Q: What does DFT (r2SCAN) give for cubic Ca16Si17N34 (F-43m, No. 216)?
A: The average Bader charge of Ca is 1.53 e, the average Bader charge of Si is 3.15 e and the average Bader charge of N is -2.29 e.

Q: What does DFT (r2SCAN) give for orthorhombic Sc3Pt4Ge4 (Immm, No. 71)?
A: The average Bader charge of Sc is 1.63 e, the average Bader charge of Pt is -1.06 e and the average Bader charge of Ge is -0.16 e.

Task: estimate the r2SCAN+rVV10 result for hexagonal La6RuSb2 (P-62m, No. 189).
Answer: theoretical Eg^SOC 0.00 eV

Q: What does DFT (r2SCAN) give for monoclinic ZnCm2TiO6 (P21/c, No. 14)?
A: The energy above the convex hull is 7 meV per atom, the cohesive energy is 6.22 eV/atom, the volumetric mass density is 9.76 g cm⁻³, the total magnetic moment is 0.00 μB per formula unit and the formation enthalpy with spin-orbit coupling is -3.128 eV/atom.

Task: estimate the DFT (r2SCAN) result for Ni2ZrSi (Cmcm).
Answer: enthalpy of formation -0.7 eV/atom

Task: estimate the DFT (r2SCAN) result for tetragonal Sc5Ru4Zn (P4/mmm, No. 123).
Answer: number of 3d electrons per scandium atom in filled states 1.9, centroid of the occupied Sc 3d PDOS (EF = 0) -1.82 eV, number of 4d electrons per ruthenium atom in filled states 7.6, centroid of the occupied Ru 4d PDOS (EF = 0) -1.77 eV, number of 3d electrons per zinc atom in filled states 9.9 and centroid of the occupied Zn 3d PDOS (EF = 0) -7.25 eV

Q: What does r2SCAN+U give for Ag3MnF8 (R-3)?
A: The (ρλ)_max (worst transport axis) is 64.6 ×10⁻¹⁶ Ω m² and the spin polarisation of the current is 100 %.

Task: estimate the DFT (r2SCAN) result for tetragonal VPt6In (P4/mmm, No. 123).
Answer: G 84.7 GPa, E 227 GPa, Poisson coefficient 0.34, volumetric mass density 17.9 g cm⁻³, bulk modulus 234 GPa and universal elastic anisotropy index 0.22

Q: What does hybrid DFT (HSE06) give for Ba2BiCuS5 (Cmc21)?
A: The theoretical band gap is 0.5 eV.

Q: What does r2SCAN+rVV10 give for triclinic AsS5F (P1, No. 1)?
A: The Pugh ratio (K/G) is 2.20, the vl is 3.50 km/s, the transverse speed of sound is 1.86 km/s, the average sound velocity is 2.08 km/s, the TD is 219 K and the κph,min is 0.50 W/m-K.

Q: What does r2SCAN+U give for orthorhombic Ra2Ce2O5 (Pbam, No. 55)?
A: The energy above the convex hull is 44 meV per atom and the volumetric mass density is 7.32 g cm⁻³.

Task: estimate the DFT (r2SCAN) result for tetragonal In4Sn4Bi (I4/mmm, No. 139).
Answer: volume-specific absorption cross-section σ_abs/V of a small sphere in H₂O (400–700 nm) 4.6 μm²/μm³ and volume-specific absorption cross-section σ_abs/V of a small sphere in H₂O (700–1350 nm) 1.4 μm²/μm³

Task: estimate the DFT (r2SCAN) result for trigonal Ba3Pb2ThO9 (P-3m1, No. 164).
Answer: conduction-band effective mass parallel to the ab plane 0.26 m₀ and electron effective mass along the c axis 0.43 m₀

Task: estimate the r2SCAN+rVV10 result for monoclinic C9H6IN (P21/c, No. 14).
Answer: density-of-states mass of conduction electrons 2.7 m₀, effective density of states in the conduction band at 300 K 1.1e+20 cm^-3, energy offset of the second conduction band from the first 0.00 eV, hole effective mass mp* 1.4 m₀, hole density-of-states effective mass 1.6 m₀ and effective density of states in the valence band at 300 K 5.2e+19 cm^-3

Q: What does r2SCAN+rVV10 give for La3AsNS (P21/m)?
A: The reflectivity at 450 nm is 29 %, the reflectivity at 550 nm is 26 %, the reflectivity at 633 nm is 24 % and the reflectivity at 650 nm is 24 %.

Q: What does DFT (r2SCAN) give for hexagonal Mg6PdIn2 (P-62m, No. 189)?
A: The G is 24.4 GPa, the E is 63.0 GPa, the Poisson coefficient is 0.29, the volumetric mass density is 4.22 g cm⁻³, the bulk modulus is 48.9 GPa and the universal elastic anisotropy index is 0.56.

Q: What does DFT (r2SCAN) give for tetragonal CrIrPt2 (P4/mmm, No. 123)?
A: The absolute local spin moment on Cr including SOC is 2.87 μ_B, the absolute local spin moment on Ir including SOC is 0.26 μ_B and the total spin magnetization with SOC is 2.55 μB per formula unit.

Q: What does DFT (r2SCAN) give for tetragonal Fe5Co3 (I4/mmm, No. 139)?
A: The enthalpy of formation is -0.2 eV/atom.

Task: estimate the DFT (r2SCAN) result for monoclinic EuIn4 (C2/m, No. 12).
Answer: spectral width of the hyperbolic regime 0.00 eV and average interband ε₂ between 800 and 2500 nm 49

Q: What does DFT (r2SCAN) give for tetragonal Ti2In (I4/mmm, No. 139)?
A: The Im ε_inter at ħω = 3 eV is 15 and the Im ε_inter at ħω = 5 eV is 9.0.

Q: What does r2SCAN+rVV10 give for rhombohedral Rb3La3NpSe8 (R-3m, No. 166)?
A: The enthalpy of formation is -2.0 eV/atom.

Q: What does DFT (r2SCAN) give for langbeinite-type Tl2Mg2Mo3O12?
A: The density-of-states mass of conduction electrons is 16 m₀, the effective density of states in the conduction band at 300 K is 1.6e+21 cm^-3, the energy offset of the second conduction band from the first is 0.00 eV, the hole effective mass mp* is 13 m₀, the hole density-of-states effective mass is 14 m₀ and the effective density of states in the valence band at 300 K is 1.3e+21 cm^-3.

Task: estimate the DFT (r2SCAN) result for orthorhombic Sc2IrAgGa4 (Amm2, No. 38).
Answer: average Bader charge of Sc 1.58 e, average Bader charge of Ir -1.71 e, average Bader charge of Ag -0.99 e and average Bader charge of Ga -0.12 e

Q: What does DFT (r2SCAN) give for tetragonal HfPdPt6 (P4/mmm, No. 123)?
A: The theoretical Eg^SOC is 0.00 eV.

Q: What does DFT (r2SCAN) give for Ti5Ta2Al2 (C2/m)?
A: The number of 3d electrons per titanium atom in filled states is 2.9, the centroid of the occupied Ti 3d PDOS (EF = 0) is -1.32 eV, the number of 5d electrons per tantalum atom in filled states is 4.1, the centroid of the occupied Ta 5d PDOS (EF = 0) is -1.80 eV, the number of 3p electrons per aluminum atom in filled states is 2.6 and the centroid of the occupied Al 3p PDOS (EF = 0) is -2.59 eV.

Q: What does hybrid DFT (HSE06) give for trigonal Sb4SiTe7 (P-3m1, No. 164)?
A: The theoretical direct band gap is 0.47 eV, the theoretical Eg^SOC is 0.08 eV and the theoretical smallest same-k valence-to-conduction gap with SOC is 0.08 eV.

Q: What does DFT (r2SCAN) give for AgScF5 (Immm)?
A: The nearest-neighbour Sc–F distance is 1.99 Å and the nearest-neighbour Ag–F distance is 2.02 Å.

Task: estimate the DFT (r2SCAN) result for orthorhombic Sc2Ni2Ga (Cmmm, No. 65).
Answer: (ρλ)_max (worst transport axis) 25.8 ×10⁻¹⁶ Ω m²

Task: estimate the r2SCAN shifted to the HSE06 gap result for rhombohedral Fr2Cu3ZrF12 (R-3m, No. 166).
Answer: refractive index at 589 nm (E ⊥ c) 1.54 and n (E ∥ c, λ = 589 nm) 1.47

Q: What does DFT (r2SCAN) give for cubic Ba2LaOsO6 (Fm-3m, No. 225)?
A: The nearest-neighbour Os–O distance is 1.96 Å, the nearest-neighbour La–O distance is 2.34 Å and the nearest-neighbour Ba–O distance is 3.05 Å.

Q: What does DFT (r2SCAN) give for tetragonal LiLaMo2O8 (I-4, No. 82)?
A: The nearest-neighbour Mo–O distance is 1.77 Å, the nearest-neighbour Li–O distance is 2.46 Å and the nearest-neighbour La–O distance is 2.47 Å.

Task: estimate the r2SCAN+rVV10 result for monoclinic C7H6O4S (P21/c, No. 14).
Answer: principal EFG component Vzz at the S site 16.0 ×10²¹ V/m², ηQ(S) 0.44, magnitude of the S quadrupole coupling constant 26.8 MHz and highest-frequency S NQR line 13.8 MHz